{"formula": "bare Cu(100) surface", "case": "reaction HfCl4 → HfCl3* + Cl*, A = 1.01 nm² per cell", "xc": "r2SCAN+rVV10", "Hf–Cl separation at the saddle point for the bond that breaks [angstrom]": 3.28, "lower bound on the saddle-point imaginary frequency [cm⁻¹]": 63, "zero-point energy correction to the transition-state energy relative to the separated reactants [eV]": -0.01}